Calculated properties

Formula, System, Theory, Remark, Result
"dried amorphous SiO2, with strained, exposed Si and 1.4 free OH per nm²", "C atom (bonded to 3 H and O) of intact adsorbed Hf(MeCp)2Me(OMe), coverage 0.69 per nm²", r2SCAN+rVV10, "one small patch, and a learned potential made the glass; the surface is metastable, as it has a lower form", shortest bond length C-H 1.08 Å; longest bond length C-H 1.09 Å; bond length C-O 1.45 Å; height above the adsorbate-free surface's top heavy atom 1.6 Å
(0001) face of ruthenium with 25% of its hcp hollows filled by oxygen in a 2×2 superstructure, "C atom (bonded to 3 H and N; one of 3 alike) of intact adsorbed NMe3, θ = 0.99 nm⁻²", r2SCAN+rVV10, -, shortest bond length C-H 1.09 Å; longest bond length C-H 1.10 Å; bond length C-N 1.48 Å; height above the adsorbate-free surface's top heavy atom 1.9 Å
Mo(110) slab with a p(2×1) array of O adatoms in threefold-coordinated hollows (½ monolayer), "C atom (bonded to 3 H and C; C-C 1.52 Å; one of 2 alike) of intact adsorbed GaEt3, θ = 0.89 nm⁻²", r2SCAN+rVV10, "at best metastable, as a reacted form is lower", shortest bond length C-H 1.09 Å; longest bond length C-H 1.11 Å; height above the adsorbate-free surface's top heavy atom 2.2 Å
clean C54-TiSi2(001), "C atom (bonded to 3 H and C, and to Ti of the surface) of intact adsorbed C2H6, θ = 0.64 nm⁻²", r2SCAN+rVV10, "the thin slab distorts; the surface is metastable, as it has a lower form", shortest bond length C-H 1.09 Å; longest bond length C-H 1.10 Å; bond length C-C 1.52 Å; bond length C-Ti (to the surface) 2.74 Å; height above the adsorbate-free surface's top heavy atom 2.7 Å